First-principles data

compound; symmetry; system; method; remark; lowest zone-center optical phonon frequency (negative if imaginary) [cm-1]
In2SSe5Y2; Cm, No. 8; -; rVV10; -; 29.63
InN4ScY2; Cmmm, No. 65; -3% uniaxial strain along [010]; PBEsol; doubtful: two programs disagree under PBEsol; 37.42